DFT results

According to SevenNet-0+D3(BJ) (machine-learned potential), a neutral Mg vacancy defect (site 2 of 3) in ordered Mg2Hf0.5Ti0.5O4 (P222_1, No. 17) (28-atom cell, μ_i = μ_i(pure element)) has a defect formation enthalpy ΔH_f of 8.27 eV.
At the SevenNet-l3i5+D3(BJ) (machine-learned potential) level, a neutral W-on-Mo antisite (site 1 of 3) in WMo3S8 (Pmm2) (24-atom cell, from the pure elements) shows a defect formation enthalpy ΔH_f of 0.09 eV.
At the DFT (LDA) level, a neutral Hf vacancy defect in HfTiVN3 (P3m1, No. 156) (24-atom cell, μ_i = μ_i(pure element)) (remark: doubtful: it includes the strain energy of another functional's geometry) shows a defect formation enthalpy ΔH_f of 3.10 eV.
At the DFT (r2SCAN) level, a neutral Sr vacancy in BaSr2Ti3O9 (P4/mmm) (30-atom cell, from the pure elements) (remark: doubtful: the cell's symmetry or starting geometry may have kept it from a lower structure) shows a defect formation enthalpy ΔH_f of 9.78 eV.
At the r2SCAN+rVV10 level, neutral In on the Al site (site 1 of 2) in ordered In0.25Al0.75P (I-42m, No. 121) (32-atom cell, μ_i = μ_i(pure element)) shows a defect formation enthalpy ΔH_f of 0.83 eV.
At the RPBE level, a neutral P vacancy defect (site 2 of 6) in InAl5P6 (P3m1, No. 156) (48-atom cell, μ_i = μ_i(pure element)) (remark: doubtful: it includes the strain energy of another functional's geometry) shows a defect formation enthalpy ΔH_f of 3.79 eV.
At the r2SCAN+D3(BJ) level, a neutral N vacancy defect (site 4 of 4) in ordered Ge1.5Si1.5N4 (C2, No. 5) (28-atom cell, μ_i = μ_i(pure element)) (remark: doubtful: it includes the strain energy of another functional's geometry) shows a defect formation enthalpy ΔH_f of 3.91 eV.
At the PET-OMat-S+D3(BJ) (machine-learned potential) level, a neutral Br vacancy defect (site 1 of 3) in Na2ZnBr4 (Pnma, No. 62) (28-atom cell, μ_i = μ_i(pure element)) shows a defect formation enthalpy ΔH_f of 3.69 eV.
At the DFT (PBEsol) level, a neutral Te vacancy in Y2O2Te (I4/mmm) (25-atom cell, from the pure elements) shows a defect formation enthalpy ΔH_f of 3.48 eV.
At the PET-OMat-S+D3(BJ) (machine-learned potential) level, a neutral Sb vacancy (next to 3 Se and 3 Te) in a sheet of BiSb3Te4Se2 (20-atom cell, from the pure elements) shows a defect formation enthalpy ΔH_f of 2.14 eV.
At the DFT (r2SCAN) level, a neutral native Al interstitial in PdNiAl3 (P3m1, No. 156) (30-atom cell, μ_i = μ_i(pure element)) (remark: doubtful: it includes the strain energy of another functional's geometry) shows a defect formation enthalpy ΔH_f of 0.47 eV.
According to DFT (PBEsol), neutral Al on the Sc site in cubic Laves phase ScAl2 (scandium-rich, 24 atoms/cell) has a defect formation enthalpy ΔH_f of 2.46 eV.
At the r2SCAN+D3(BJ) level, a neutral W vacancy defect in TaWS3Te (P3m1, No. 156) (24-atom cell, μ_i = μ_i(pure element)) shows a defect formation enthalpy ΔH_f of 3.25 eV.
At the PET-OMat-S (machine-learned potential) level, neutral Mg on the Al site in Mg2AlN2I (I-4m2, No. 119) (30-atom cell, μ_i = μ_i(pure element)) shows a defect formation enthalpy ΔH_f of 0.34 eV.
At the DFT (PBEsol) level, a neutral Na vacancy in P2-NaCoO2 (P63/mmc) (32-atom cell, from the pure elements) shows a defect formation enthalpy ΔH_f of 1.58 eV.
At the DFT (PBE) level, a neutral Ge vacancy defect in GeC3 (P-4m2, No. 115) (carbon-rich, 32 atoms/cell) (remark: doubtful) shows a defect formation enthalpy ΔH_f of 4.54 eV.